Fe2Ge (P63/mmc): calculated and measured properties

Lattice constant a. Calculations give 4.054 Å with GGA-PBEsol. Experiment gives 4.04 Å (NiAs type), 4.058 Å (B8_2) and 4.03 Å (NiAs type, composition may deviate from nominal).

Lattice constant c. Calculations give 4.91 Å with GGA-PBEsol. Experiment gives 5.02 Å (NiAs type, composition may deviate from nominal) and 5.038 Å (B8_2).